[scalar-relativistic CCSD(T)] an isolated pair of neutral Br and Ag atoms, lowest electronic state found, relative to the separate atoms (remark: not checked against measurements): interaction energy (1 Å apart) = 183.2 eV, interaction energy (1.1 Å apart) = 113.1 eV, interaction energy (1.2 Å apart) = 70.79 eV, interaction energy (1.3 Å apart) = 44.58 eV, interaction energy (1.4 Å apart) = 27.87 eV, interaction energy (1.5 Å apart) = 16.99 eV
[scalar-relativistic ωB97M-V] isolated neutral Ni–Ni atom pair, lowest electronic state found, relative to the separate atoms (remark: not checked against measurements): interaction energy (2 Å apart) = -1.299 eV
[scalar-relativistic r²SCAN] an isolated pair of neutral As and Zr atoms, lowest electronic state found, relative to the separate atoms (remark: not checked against measurements; r2SCAN's free Zr atom has a configuration that isn't the lowest in CCSD(T)): interaction energy (1 Å apart) = 159.4 eV, interaction energy (1.1 Å apart) = 104.3 eV, interaction energy (1.2 Å apart) = 67.97 eV, interaction energy (1.3 Å apart) = 44.28 eV, interaction energy (1.4 Å apart) = 28.80 eV, interaction energy (1.5 Å apart) = 17.93 eV
[scalar-relativistic CCSD(T)] isolated neutral Te–Ba atom pair, lowest electronic state found, relative to the separate atoms (remark: not checked against measurements): interaction energy (0.4 Å apart) = 7205.9 eV, interaction energy (0.45 Å apart) = 5166.6 eV, interaction energy (0.5 Å apart) = 3793.9 eV, interaction energy (0.6 Å apart) = 2096.6 eV, interaction energy (0.7 Å apart) = 1266.0 eV, interaction energy (0.8 Å apart) = 808.6 eV
[scalar-relativistic PBE0] an isolated pair of neutral As and Ba atoms, lowest electronic state found, relative to the separate atoms (remark: not checked against measurements): interaction energy (2.2 Å apart) = -0.265 eV, interaction energy (2.4 Å apart) = -1.469 eV
[scalar-relativistic MP2] isolated neutral Rb–Cd atom pair, lowest electronic state found, relative to the separate atoms (remark: not checked against measurements): interaction energy (1.5 Å apart) = 30.05 eV, interaction energy (1.6 Å apart) = 21.42 eV, interaction energy (1.8 Å apart) = 11.43 eV, interaction energy (2 Å apart) = 6.512 eV, interaction energy (2.2 Å apart) = 3.808 eV, interaction energy (2.4 Å apart) = 2.237 eV
[scalar-relativistic r²SCAN] isolated neutral Be–Sb atom pair, lowest electronic state found, relative to the separate atoms (remark: not checked against measurements): interaction energy (0.9 Å apart) = 66.67 eV, interaction energy (1 Å apart) = 44.11 eV, interaction energy (1.1 Å apart) = 29.91 eV, interaction energy (1.2 Å apart) = 20.51 eV, interaction energy (1.3 Å apart) = 14.04 eV, interaction energy (1.4 Å apart) = 9.492 eV
[scalar-relativistic ωB97M-V] isolated neutral C–K atom pair, lowest electronic state found, relative to the separate atoms (remark: not checked against measurements): interaction energy (0.35 Å apart) = 791.2 eV, interaction energy (0.4 Å apart) = 570.2 eV, interaction energy (0.45 Å apart) = 426.2 eV, interaction energy (0.5 Å apart) = 328.6 eV, interaction energy (0.6 Å apart) = 203.7 eV, interaction energy (0.7 Å apart) = 123.2 eV
[scalar-relativistic Hartree-Fock] isolated neutral Rb–Lu atom pair, lowest electronic state found, relative to the separate atoms (remark: not checked against measurements): interaction energy (0.35 Å apart) = 8957.7 eV, interaction energy (0.4 Å apart) = 6113.1 eV, interaction energy (0.45 Å apart) = 4311.4 eV, interaction energy (0.5 Å apart) = 3102.7 eV, interaction energy (0.6 Å apart) = 1625.8 eV, interaction energy (0.7 Å apart) = 912.0 eV
[scalar-relativistic r²SCAN] isolated neutral Zn–Ba atom pair, lowest electronic state found, relative to the separate atoms (remark: not checked against measurements): interaction energy (0.7 Å apart) = 773.5 eV, interaction energy (0.8 Å apart) = 463.4 eV, interaction energy (0.9 Å apart) = 280.3 eV, interaction energy (1 Å apart) = 174.6 eV, interaction energy (1.1 Å apart) = 112.7 eV, interaction energy (1.2 Å apart) = 74.85 eV
[scalar-relativistic PBE0] an isolated pair of neutral Ca and Xe atoms, lowest electronic state found, relative to the separate atoms (remark: not checked against measurements): interaction energy (1.2 Å apart) = 96.20 eV, interaction energy (1.3 Å apart) = 69.06 eV, interaction energy (1.4 Å apart) = 50.45 eV, interaction energy (1.5 Å apart) = 36.88 eV, interaction energy (1.6 Å apart) = 26.82 eV, interaction energy (1.8 Å apart) = 14.34 eV
[scalar-relativistic r²SCAN] isolated neutral Rb–Tc atom pair, lowest electronic state found, relative to the separate atoms (remark: not checked against measurements; the basis may hold a barely bound electron too tightly): interaction energy (0.35 Å apart) = 6556.0 eV
[scalar-relativistic LDA] isolated neutral Cs–Hg atom pair, lowest electronic state found, relative to the separate atoms (remark: not checked against measurements): interaction energy (0.4 Å apart) = 9197.6 eV, interaction energy (0.45 Å apart) = 6449.0 eV, interaction energy (0.5 Å apart) = 4679.4 eV, interaction energy (0.6 Å apart) = 2615.7 eV, interaction energy (0.7 Å apart) = 1516.7 eV, interaction energy (0.8 Å apart) = 923.5 eV
[scalar-relativistic ωB97M-V] isolated neutral Ru–Ru atom pair, lowest electronic state found, relative to the separate atoms (remark: not checked against measurements): interaction energy (0.7 Å apart) = 929.0 eV, interaction energy (0.8 Å apart) = 536.6 eV, interaction energy (0.9 Å apart) = 311.2 eV, interaction energy (1 Å apart) = 183.7 eV, interaction energy (1.1 Å apart) = 108.8 eV, interaction energy (1.2 Å apart) = 63.69 eV
[scalar-relativistic MP2] isolated neutral Ca–Br atom pair, lowest electronic state found, relative to the separate atoms (remark: not checked against measurements): interaction energy (0.4 Å apart) = 2491.2 eV, interaction energy (0.45 Å apart) = 1767.6 eV, interaction energy (0.5 Å apart) = 1274.2 eV, interaction energy (0.6 Å apart) = 720.9 eV, interaction energy (0.7 Å apart) = 447.2 eV, interaction energy (0.8 Å apart) = 292.0 eV
[scalar-relativistic r²SCAN] isolated neutral H–Fe atom pair, lowest electronic state found, relative to the separate atoms (remark: not checked against measurements): interaction energy (0.05 Å apart) = 5223.8 eV, interaction energy (0.07 Å apart) = 3308.9 eV, interaction energy (0.1 Å apart) = 1961.2 eV, interaction energy (0.125 Å apart) = 1385.4 eV, interaction energy (0.15 Å apart) = 1029.1 eV, interaction energy (0.2 Å apart) = 618.8 eV
[scalar-relativistic ωB97M-V] isolated neutral Nb–Sn atom pair, lowest electronic state found, relative to the separate atoms (remark: not checked against measurements): interaction energy (1.4 Å apart) = 47.05 eV, interaction energy (1.5 Å apart) = 31.08 eV, interaction energy (1.6 Å apart) = 20.33 eV, interaction energy (1.8 Å apart) = 8.130 eV, interaction energy (2 Å apart) = 2.131 eV, interaction energy (2.2 Å apart) = -0.383 eV
[scalar-relativistic MP2] an isolated pair of neutral Rh and Cs atoms, lowest electronic state found, relative to the separate atoms (remark: not checked against measurements; far from CCSD(T), as second order isn't enough): interaction energy (1.6 Å apart) = 13.70 eV, interaction energy (1.8 Å apart) = 2.468 eV, interaction energy (2 Å apart) = -1.836 eV, interaction energy (2.2 Å apart) = -3.095 eV
[scalar-relativistic ωB97M-V] isolated neutral Mg–Pt atom pair, lowest electronic state found, relative to the separate atoms (remark: not checked against measurements): interaction energy (0.6 Å apart) = 762.3 eV, interaction energy (0.7 Å apart) = 449.6 eV, interaction energy (0.8 Å apart) = 276.2 eV
[scalar-relativistic ωB97M-V] isolated neutral Ne–Sr atom pair, lowest electronic state found, relative to the separate atoms (remark: not checked against measurements): interaction energy (0.5 Å apart) = 803.4 eV, interaction energy (0.6 Å apart) = 469.5 eV, interaction energy (0.7 Å apart) = 275.8 eV, interaction energy (0.8 Å apart) = 166.3 eV, interaction energy (0.9 Å apart) = 104.8 eV, interaction energy (1 Å apart) = 69.14 eV
[scalar-relativistic LDA] isolated neutral Sr–I atom pair, lowest electronic state found, relative to the separate atoms (remark: not checked against measurements): interaction energy (0.35 Å apart) = 7967.9 eV, interaction energy (0.4 Å apart) = 5473.4 eV, interaction energy (0.45 Å apart) = 3897.8 eV, interaction energy (0.5 Å apart) = 2883.5 eV, interaction energy (0.6 Å apart) = 1679.5 eV, interaction energy (0.7 Å apart) = 1002.1 eV
[scalar-relativistic ωB97M-V] isolated neutral Ni–Nb atom pair, lowest electronic state found, relative to the separate atoms (remark: not checked against measurements): interaction energy (1.2 Å apart) = 37.27 eV, interaction energy (1.3 Å apart) = 21.62 eV, interaction energy (1.4 Å apart) = 12.16 eV, interaction energy (1.5 Å apart) = 6.494 eV, interaction energy (1.6 Å apart) = 3.126 eV, interaction energy (1.8 Å apart) = -0.076 eV
[scalar-relativistic CCSD(T)] isolated neutral Y–Ba atom pair, lowest electronic state found, relative to the separate atoms (remark: not checked against measurements): interaction energy (1.4 Å apart) = 66.33 eV, interaction energy (1.5 Å apart) = 46.59 eV, interaction energy (1.6 Å apart) = 32.89 eV, interaction energy (1.8 Å apart) = 16.25 eV, interaction energy (2 Å apart) = 7.987 eV, interaction energy (2.6 Å apart) = 0.922 eV
[scalar-relativistic PBE0] isolated neutral Cl–Ge atom pair, lowest electronic state found, relative to the separate atoms (remark: not checked against measurements): interaction energy (0.5 Å apart) = 1067.9 eV, interaction energy (0.6 Å apart) = 582.0 eV, interaction energy (0.7 Å apart) = 334.0 eV, interaction energy (0.8 Å apart) = 205.4 eV, interaction energy (0.9 Å apart) = 132.7 eV, interaction energy (1 Å apart) = 87.33 eV
[scalar-relativistic LDA] isolated neutral Se–La atom pair, lowest electronic state found, relative to the separate atoms (remark: not checked against measurements): interaction energy (1.3 Å apart) = 66.30 eV, interaction energy (1.4 Å apart) = 43.71 eV, interaction energy (1.5 Å apart) = 27.82 eV, interaction energy (1.6 Å apart) = 16.54 eV, interaction energy (1.8 Å apart) = 3.305 eV, interaction energy (2 Å apart) = -2.942 eV
[scalar-relativistic PBE0] an isolated pair of neutral Pt and Au atoms, lowest electronic state found, relative to the separate atoms (remark: not checked against measurements): interaction energy (0.45 Å apart) = 8058.7 eV, interaction energy (0.5 Å apart) = 5585.0 eV, interaction energy (0.6 Å apart) = 2886.0 eV, interaction energy (0.7 Å apart) = 1607.9 eV, interaction energy (0.8 Å apart) = 933.8 eV, interaction energy (0.9 Å apart) = 559.3 eV
[scalar-relativistic r²SCAN] isolated neutral Mg–Ba atom pair, lowest electronic state found, relative to the separate atoms (remark: not checked against measurements): interaction energy (0.5 Å apart) = 1241.2 eV, interaction energy (0.6 Å apart) = 738.4 eV, interaction energy (0.7 Å apart) = 452.1 eV, interaction energy (0.8 Å apart) = 281.2 eV, interaction energy (0.9 Å apart) = 182.5 eV, interaction energy (1 Å apart) = 124.7 eV
[scalar-relativistic PBE0] isolated neutral V–Lu atom pair, lowest electronic state found, relative to the separate atoms (remark: not checked against measurements): interaction energy (0.3 Å apart) = 9120.0 eV, interaction energy (0.35 Å apart) = 6063.2 eV, interaction energy (0.4 Å apart) = 4120.1 eV, interaction energy (0.45 Å apart) = 2854.3 eV, interaction energy (0.5 Å apart) = 2028.9 eV, interaction energy (0.6 Å apart) = 1095.1 eV
[scalar-relativistic r²SCAN] an isolated pair of neutral Al and Bi atoms, lowest electronic state found, relative to the separate atoms (remark: not checked against measurements): interaction energy (0.25 Å apart) = 10113.8 eV, interaction energy (0.3 Å apart) = 6512.4 eV, interaction energy (0.35 Å apart) = 4409.9 eV, interaction energy (0.4 Å apart) = 3090.7 eV, interaction energy (0.45 Å apart) = 2212.8 eV, interaction energy (0.5 Å apart) = 1615.6 eV
[scalar-relativistic PBE0] an isolated pair of neutral Ne and V atoms, lowest electronic state found, relative to the separate atoms (remark: not checked against measurements): interaction energy (0.9 Å apart) = 69.20 eV, interaction energy (1 Å apart) = 46.36 eV, interaction energy (1.1 Å apart) = 30.30 eV, interaction energy (1.2 Å apart) = 19.39 eV, interaction energy (1.3 Å apart) = 12.33 eV, interaction energy (1.4 Å apart) = 7.896 eV
[scalar-relativistic ωB97M-V] isolated neutral F–Ge atom pair, lowest electronic state found, relative to the separate atoms (remark: not checked against measurements): interaction energy (1 Å apart) = 36.55 eV, interaction energy (1.1 Å apart) = 18.21 eV, interaction energy (1.2 Å apart) = 7.497 eV, interaction energy (1.3 Å apart) = 1.334 eV, interaction energy (1.4 Å apart) = -2.132 eV, interaction energy (1.5 Å apart) = -3.998 eV
[scalar-relativistic LDA] isolated neutral Nb–Ba atom pair, lowest electronic state found, relative to the separate atoms (remark: not checked against measurements): interaction energy (1.4 Å apart) = 50.73 eV, interaction energy (1.5 Å apart) = 32.59 eV, interaction energy (1.6 Å apart) = 20.41 eV, interaction energy (1.8 Å apart) = 6.868 eV, interaction energy (2 Å apart) = 0.950 eV, interaction energy (2.2 Å apart) = -1.152 eV